DFT results

Formula	Symmetry	Method	Remark	Result
In4AlAs2Sb3	Cm, no. 8	PBEsol	-	formation energy from the elements -0.12 eV atom⁻¹
Hf4PdPt3Ge4	P-43m, no. 215	HSE06	without LO-TO splitting	top zone-centre optical mode 216 1/cm